Simulation summary

DFT (r2SCAN) run on CaNi3Zn2(010) slab [Cmmm, No. 65], no spin finished: specific surface energy = 1.53 J m⁻²
hybrid DFT (HSE06) run on As2Ba [Pc, No. 7] finished: calculated E_gap = 0.88 eV
DFT (r2SCAN) run on Hf4Ni3P8 [P-4m2] finished: bulk modulus B = 162 GPa
PBEsol+DMFT at 600 K with U = 2.3 eV, J = 0.7 eV and a fixed double counting, paramagnetic run on L10 CrPt, u: 2.3, j: 0.7, double counting: fixed, bands: pbesol, kelvin: 600 finished: DMFT spectral gap in the paramagnetic state = 0.0 eV, largest dynamically screened local magnetic moment along a single axis in the paramagnetic phase (DMFT) = 2.03 μB, largest DMFT instantaneous local moment m_inst along the spin quantisation axis = 2.794 μB
r2SCAN+rVV10 run on CsNaSe [P4/nmm, No. 129] finished: modulus of rigidity (G) = 10 GPa, Young's modulus E = 26 GPa
r2SCAN+rVV10 run on phosphorus(310) slab [C2/m, No. 12] finished: specific surface energy = 0.14 J m⁻²
DFT (r2SCAN) run on Mg2AgIn8 [P4/mmm], (001) surface finished: specific surface energy = 0.48 J m⁻²
DFT (r2SCAN) run on Fe2Ge [P-3m1, No. 164] finished: density ρ = 8.29 g/cm3, energy relative to competing phases = 107 meV/atom, cohesive energy = 4.36 eV per atom, N(E_F) = 0.60 per eV per atom
hybrid DFT (HSE06) run on potassium magnesium hydride [Pm-3m, No. 221] finished: calculated E_gap = 3.56 eV
G0W0 from r2SCAN, before the exciton run on HfZrO4 [P21/c] finished: calculated G₀W₀ quasiparticle gap (excitonic effects neglected) = 5.90 eV
DFT (r2SCAN) run on Cu4InMg [F-43m, No. 216] finished: modulus of rigidity (G) = 39 GPa, Young's modulus E = 104 GPa
DFT (r2SCAN) run on Fe8Si [I4/mmm, No. 139] finished: cell volume per atom = 11.7 Å3/atom